Crystal; System; Method; Remark; Smallest-magnitude principal value of the ¹⁷⁷Hf hyperfine tensor [MHz]; ¹⁷⁷Hf principal hyperfine coupling constant (middle by magnitude) [MHz]; ¹⁷⁷Hf HFC principal value Aii (greatest in magnitude) [MHz]
m-hafnia; Sc_Hf-S_O, charge 0, spin 1/2, on the O site with 3 Hf at a mean 2.08 Å, about C1 symmetry, nucleus: Hf with 6 O at 2.07 to 2.19 Å and 1 S at 2.44 Å, 2.44 Å from the atom with the most spin; HSE06 hybrid DFT; "this charge is never the stable one; the isotropic part lacks core polarization"; -13.8; -14.1; -16.0